1. CuAu-ordered Ga2PAs (space group P-4m2): r2SCAN meta-GGA single-crystal elastic constant C33 129.3 GPa, single-crystal elastic constant C44 66.09 GPa, VRH Poisson's ratio 0.230, empirical-model Hv 7.943 GPa, polycrystalline longitudinal sound velocity 5.622 km/s, transverse acoustic velocity v_T in polycrystalline form 3.329 km/s
2. ordered W0.5Mo0.5SeS (space group P-6m2, hexagonal), 2 + 2 superlattice: rVV10 single-crystal elastic constant C33 56.33 GPa, single-crystal elastic constant C44 14.09 GPa, maximum zone-centre vibrational frequency of the computational cell 403.2 cm⁻¹, VRH Poisson's ratio 0.237
3. HfMoCN (space group P-3m1, trigonal), 2 + 2 superlattice: GGA-PBE single-crystal elastic constant C33 524.0 GPa, single-crystal elastic constant C44 145.5 GPa, VRH Poisson's ratio 0.276, polycrystalline longitudinal sound velocity 6.455 km/s, transverse acoustic velocity v_T in polycrystalline form 3.590 km/s, Debye temperature derived from elastic moduli 527.3 K
4. MoTeSe (space group R3m, rhombohedral): PBE+D3(BJ) single-crystal elastic constant C33 61.52 GPa, single-crystal elastic constant C44 23.80 GPa, VRH Poisson's ratio 0.218